Calculated properties

Task: estimate the HSE06 result for the (100) tetragonal Nb$_{2}$PdSi$_{2}$ surface (P4/mbm) (12.8-Å-thick slab).
Answer: vacuum work function 3.74 eV

Task: estimate the PET-MAD-S 1.6 (machine-learned potential) result for neutral V$_{\mathrm{Al}}$ (4-fold site) in tetragonal SrAl$_{3}$Si (I4mm) (45-atom host supercell, chemical potentials taken from the elemental phases).
Answer: formation energy 0.55 eV

Q: What does HSE12 give for the (100) surface of Ba4SbI5 (C2/m) (10.1 Å film)?
A: The theoretical band-gap energy is 2.34 eV.

Task: estimate the HSE06 result for Ba2UCoO6 (Fm-3m) (remark: doubtful).
Answer: electronic DOS in a window of about ±0.4 eV centered on the Fermi energy 0.362 states/eV per atom and spin polarization around the Fermi energy -100 %

Task: estimate the r2SCAN result for Na$_{\mathrm{Ca}}$ in tetragonal ordered Ba$_{0.5}$Ca$_{0.5}$IrN (P$\bar{4}$m2) (1 in every 4 substituted) (remark: doubtful).
Answer: ΔE$_{sub}$ 2.48 eV

Q: What does PBEsol give for Sc$_{\mathrm{Zn}}$ in cubic zinc telluride (F$\bar{4}$3m) (1 in every 16 substituted)?
A: The net μ$_{spin}$ per cell is 0.924 μ_B and the highest spin magnetic moment among all atomic sites is 0.505 μ_B.

Q: What does PBEsol give for Ta$_{\mathrm{Ca}}$ in hexagonal CaPd$_{2}$Ga$_{3}$ (P6/mmm) (1 in every 6 substituted)?
A: The ΔE$_{sub}$ is 2.18 eV.

Q: What does HISS give for the (11$\bar{2}$0) hexagonal titanium monoselenide surface (P$\bar{6}$m2) (8.4-Å-thick slab) (remark: doubtful: it includes the strain energy of another functional's geometry)?
A: The surface energy is 1.11 J/m2.

Q: What does r2SCAN give for Al$_{\mathrm{Mg}}$ (site 2 of 4) in monoclinic Ca$_{3}$Mg$_{7}$Ag$_{4}$ (C2/m) (1 in every 21 substituted)?
A: The electronic DOS in a window of about ±0.4 eV centered on the Fermi energy is 0.492 states/eV per atom.

Q: What does HSE06 give for the (11$\bar{2}$0) trigonal LaYCu$_{2}$O$_{4}$ surface (P$\bar{3}$m1) (5.5-Å-thick slab)?
A: The mean nearest-neighbour (NN) spacing is 1.912 Å, the vertical distance between the film's topmost and bottommost nuclei is 3.683 Å and the minimum nearest-neighbour distance is 1.796 Å.

Task: estimate the LDA result for TiNb2Ge6 (C222).
Answer: electronic DOS in a window of about ±0.4 eV centered on the Fermi energy 0.337 states/eV per atom

Task: estimate the HSE06 result for the (10$\bar{1}$0) hexagonal ScCuGe surface (P$\bar{6}$2m) (11.1-Å-thick slab) (remark: doubtful: it includes the strain energy of another functional's geometry).
Answer: surface energy 1.77 J/m2

Task: estimate the r2SCAN+SOC result for ZrMoSeTe3 (P3m1).
Answer: electronic DOS in a window of about ±0.4 eV centered on the Fermi energy 0.336 states/eV per atom

Q: What does r2SCAN+rVV10 give for neutral V$_{\mathrm{Zr}}$ (6-fold site) in rhombohedral zirconium(IV) nitride (R$\bar{3}$m) (28-atom supercell, N-rich conditions)?
A: The formation energy is 6.80 eV.

Task: estimate the PBEsol result for neutral V$_{\mathrm{O}}$ (site 1 of 4) in monoclinic LiSb$_{3}$O$_{8}$ (P2$_{1}$/c) (48-atom host supercell, chemical potentials taken from the elemental phases).
Answer: formation energy 3.08 eV

Task: estimate the r2SCAN+rVV10+SOC result for neutral Ag$_{\mathrm{La}}$ in tetragonal La$_{2}$Ag$_{3}$InAl$_{4}$ (P$\bar{4}$m2) (30-atom host supercell, chemical potentials taken from the elemental phases) (remark: doubtful: it includes the strain energy of another functional's geometry).
Answer: formation energy 3.81 eV

Task: estimate the r2SCAN result for the (010) surface of WRh2 (Pnma) (4.3 Å film).
Answer: surface energy 2.62 J/m2

Task: estimate the HSE06 result for Si$_{\mathrm{Al}}$ (next to 3 Ir, 2 Ni and 3 Rh) in trigonal IrRhNiAl$_{3}$ (P3m1) (1 in every 18 substituted).
Answer: electronic DOS in a window of about ±0.4 eV centered on the Fermi energy 0.387 states/eV per atom

Q: What does PBEsol give for InGaAlN3 (Imm2) (remark: doubtful)?
A: The ε$_{∞}$ (isotropic average) is 6.402 and the long-wavelength refractive index n$_{∞}$ averaged over polarisation directions is 2.530.

Q: What does PBEsol give for rhombohedral Ba$_{2}$PdGe (R3m)?
A: The minimum optical phonon frequency ω$_{min}$ at the Γ point (imaginary modes negative) is 57.90 cm⁻¹.

Task: estimate the LDA result for the (101) tetragonal Y$_{5}$Sn$_{3}$ surface (I4/mcm) (13.5-Å-thick slab).
Answer: electronic DOS in a window of about ±0.2 eV centered on the Fermi energy 1.179 states/eV per atom

Task: estimate the HSE06 result for monoclinic Cs$_{4}$Bi$_{2}$O$_{5}$ (Cm).
Answer: formation enthalpy -1.31 eV atom⁻¹

Task: estimate the r2SCAN result for orthorhombic BaIr$_{2}$Ga$_{3}$ (Cmcm).
Answer: a 10.65 Å, b 7.765 Å and cell parameter along the c axis 5.688 Å

Q: What does SevenNet-l3i5 (machine-learned potential) give for the (100) surface of HfZr2Ga2 (P4/mbm) (10.8 Å film)?
A: The surface energy is 1.59 J/m2.